DFT results

Crystal; Theory; Remark; Result
Cs2O(10-14) covered by BaNb2O6(001); r2SCAN+rVV10 with HSE06 band edges; -; "valence band step from Cs2O to BaNb2O6 -3.12 eV; conduction band step from Cs2O to BaNb2O6 -1.05 eV"
WSeS on SnSe2; r2SCAN+rVV10 with HSE06 band edges; this method failed a lab check: barrier for holes; valence band step from WSeS to SnSe2 -0.596 eV
Fm-3m Cu(111) on Fm-3m Xe(111); r2SCAN+rVV10 with HSE06 band edges; this method failed a lab check: a barrier's change between two metals on one substrate; "φBn 3.18 eV; φBp 3.79 eV"
rhombohedral InSe(0001) with a ThCu2P2(0001) overlayer; r2SCAN+rVV10; -; "W_sep 0.663 J/m^2; smallest cross-interface atomic separation 2.52 Å; interface dipole potential step ΔV 0.443 eV"
CuAlS2(101) with a SrMg2Bi2(0001) overlayer; r2SCAN+rVV10; -; "W_sep 0.658 J/m^2; smallest cross-interface atomic separation 2.40 Å; interface dipole potential step ΔV -1.35 eV"
SiC2N4(100) with a Sc2O3(100) overlayer; r2SCAN+rVV10; -; smallest cross-interface atomic separation 1.59 Å
Fm-3m Ag(100) on R-3m SrCN2(01-12), fit 2; r2SCAN+rVV10; -; "smallest cross-interface atomic separation 2.52 Å; interface dipole potential step ΔV 1.38 eV"
Fm-3m NbN(100) on Pbcn MgTe2O5(110); r2SCAN+rVV10; -; "smallest cross-interface atomic separation 2.14 Å; interface dipole potential step ΔV -1.72 eV"